According to LDA, a neutral Si vacancy (next to 1 Ge and 3 Si) in Si4Ge3Sn (P3m1, No. 156) (32-atom supercell) has a N(E) within ~0.4 eV of E_F of 0.167 states/eV per atom.
At the r2SCAN+rVV10 level, a neutral Zr vacancy (next to 2 S and 4 Se) in Zr2SSe3 (Cm, No. 8) (36-atom cell, chemical potentials of the pure elements) (remark: doubtful: it includes the strain energy of another functional's geometry) shows a formation energy E_f of 8.38 eV.